(101)-oriented α-cristobalite SiO2 with a single-silanol surface concentration of 4.9 × 10¹⁴ cm⁻², C atom (in a molecule with no bond to the surface; bonded to 3 H and Si; one of 3 alike) of intact adsorbed SiMe3(OEt), coverage 0.61 per nm² / r2SCAN on r2SCAN+rVV10 geometries / net Bader charge of the carbon atom in the ground state: -0.77 e / Bader charge of C with the core hole (hole charge included): -1.44 e / screening electrons gained by the adsorbate with the core hole (Bader count, which overstates charge transfer): 0.04 / highest minus lowest initial-state C 1s core-level shift (CLS) among like atoms: 0.19 eV